Calculations on CsCu2VS4 [Ama2] with HSE yield a theoretical band gap E_g of 2.16 eV.